Computed values

We ran transition-state theory on r2SCAN+rVV10 on the reaction Sn-O + NH3 → Sn-NH2 + H-O of one molecule with one Sn-O bond in amorphous ZnSnO3 network (for one 2.03 Å Sn–O linkage taken as typical, its attacked Sn having 6 bonds to O and its outgoing O having 1 to Zn and 2 to Sn, at 106° and 128° to the linkage) (remark: not checked against measurements; a learned potential made the glass; other bonds change too; the search is unsure in glasses with a metal; rough, as the saddle's unstable mode wasn't resolved; the energy may include a settling of the glass; a higher saddle may lie on the way; no tunnelling or back reaction) and found that its log10 of the number of reactions per bond per second at 400 °C when equilibrated with the gas at 1 bar is -15.4 and its log10 of the number of reactions per bond per second at 900 °C when equilibrated with the gas at 1 bar is -7.0.